According to r2SCAN, the (1 0 0) surface of AlCa3P3 (space group #62) (P termination above Ca) has a surface energy γ of 0.59 J m⁻².